Formula; Symmetry; System; measured; Method; Remark; Result
CuAg3Zn4; P4/mmm, #123; -; -; GGA-PBEsol; -; DOS near E_F (about ±0.2 eV) 0.230 states/eV per atom
Mg4RhCd; P4/mmm, #123; -; -; r2SCAN+SOC; doubtful: it includes the strain energy of another functional's geometry; formation energy -0.3 eV per atom
tetragonal SrSnO3; I4/mcm, #140; -; SrSnO3 (perovskite, Pnma): optical gap = 4.06 eV; DFT-LDA; -; calculated energy band gap 2.1 eV
BaPtZnAl2; I4mm; -; -; GGA-PBEsol; -; "lowest optical phonon frequency at Γ (imaginary shown as negative) 80.93 cm⁻¹; phonon contribution to the basal-plane electrical resistivity at room temperature 29.96 μΩ-cm; phonon contribution to the c-axis resistivity at room temperature 56.91 μΩ-cm; EPC constant λ 0.763; electron MFP at room temperature 3.866 nm"
MgCdTe2; Amm2, #38; -; -; HSE; -; formation energy -0.8 eV per atom
Ba3TiSn2O9; P-3m1, #164; -; -; GGA-PBEsol; -; "C33 297.8 GPa; C44 99.87 GPa; ν_H 0.240; v_L (polycrystal) 6.543 km/s; polycrystalline transverse sound velocity 3.826 km/s; θ_D^el 530.6 K"
Ni3Si; I4/mmm, #139; -; -; r²SCAN; -; "DOS near E_F (about ±0.2 eV) 0.595 states/eV per atom; mean Fermi speed 3.868 10⁵ m/s; Drude plasma energy ħω_p averaged over directions 5.372 eV; basal-plane Drude plasma energy ħω_p 4.424 eV; Drude plasma energy ħω_p along the c axis 6.886 eV; orientation-averaged ρλ product 8.524 10⁻¹⁶ Ω m²"
wurtzite MgTe; P6_3mc, #186; shear strain of +1.5% between the [11-20] and [1-100] directions; unstrained MgTe (β, wurtzite, P63mc): static permittivity = 6.1; r²SCAN; -; static ε_r 7
AlBN2; Pmn21; +2% biaxial strain in the (100) plane; -; GGA-PBEsol; -; "strain energy E_s 12.32 meV atom⁻¹; average in-plane stress (tensile positive) 12.17 GPa"
MgBeSn2P4; I-4, #82; -; -; HSE; -; calculated energy band gap 1.9 eV
MgCdZn2S4; Cm; +2.4% biaxial strain in the (001) plane, other dimensions held; -; r²SCAN; -; "average distance from each atom to its closest neighbor 2.408 Å; shortest bond length from Cd to its first coordination sphere 2.553 Å; longest center-to-vertex distance in the Cd coordination polyhedron 2.575 Å"
ZrTi3S8; R-3m, #166; -; -; GFN1-xTB (tight binding); -; bulk modulus B_0 29 GPa
Mg2ScWS3O3; P1, #1; -; -; r2SCAN+D3(BJ)-ATM; -; "DOS near E_F (about ±0.4 eV) 0.239 states/eV per atom; mixing energy relative to Mg2ScWO6 and Mg2ScWS6 in the R3 structure 86.42 meV atom⁻¹"
Sn2SSeTe2; P3m1; -; -; HSE06+D3(BJ); -; calculated energy band gap 0.0 eV
YAl2GaN4; Pm, #6; -; -; GGA-PBEsol; -; static ε_r 11
AlB2P3; P3m1, #156; -; -; SevenNet-0 (machine-learned potential); -; lowest optical phonon frequency at Γ (imaginary shown as negative) 113.8 cm⁻¹
SiF4; I-43m, #217; at p = 8 GPa; "SiF4 (I-43m) at ambient pressure: density = 2.18 g/cm³; SiF4 (cubic, I-43m) at ambient pressure: a = 5.42 Å"; r2SCAN+D3(BJ); -; "length of lattice vector a 4.833 Å; D_calc 3.062 g/cc; average distance from each atom to its closest neighbor 1.554 Å; shortest bond length from Si to its first coordination sphere 1.554 Å; longest center-to-vertex distance in the Si coordination polyhedron 1.554 Å"
Ga2O3; Pbcn, #60; -; Ga2O3 (β, C2/m): smallest direct gap = 4.9 eV (ARPES); DD-r2SCANH; -; calculated minimum direct energy gap 5.614 eV
LuScV2O8; I-4m2, #119; -; -; GGA-PBEsol; -; "directionally averaged hole effective mass (harmonic mean) 5.250 mₑ; G_VRH 53.19 GPa; Hill-averaged Young's modulus 142.9 GPa; C11 264.9 GPa; C12 69.06 GPa"
Bi2GeO5; Cmc2_1, #36; +0.75% (100) biaxial strain; -; r²SCAN; without LO-TO splitting; top zone-centre optical mode 858 cm⁻¹
Be2Hg2Se3Te; R3m, #160; -; -; PET-MAD-S 1.6 (machine-learned potential); without LO-TO splitting; top zone-centre optical mode 558 cm⁻¹
CdI2-type HfS2; -; +0.5% (0001) biaxial strain; -; rev-vdW-DF2; -; "strain energy E_s 0.471 meV atom⁻¹; average in-plane stress (tensile positive) 0.810 GPa"
Pb2Se3S; Fmm2, #42; -; -; PET-OMAD-S (machine-learned potential); without LO-TO splitting; top zone-centre optical mode 352 cm⁻¹
NbZn2Ga; P4/mmm, #123; -1.5% axial strain in the [100] direction; -; GGA-PBEsol; -; "DOS near E_F (about ±0.2 eV) 0.213 states/eV per atom; mean Fermi speed 7.463 10⁵ m/s; strain energy E_s 2.141 meV atom⁻¹; uniaxial stress (tension positive) -3.053 GPa"